Simulation summary

Calculations on GdB2O4(OH) (P21/c) with r2SCAN yield an average surface energy of the equilibrium crystal shape of 0.62 J/m2, an area fraction of the dominant facet family in the Wulff shape of 24 %, a flatness of the equilibrium crystal shape of 1.24 and a ΔEf (5 nm particle) of -2.575 eV atom⁻¹.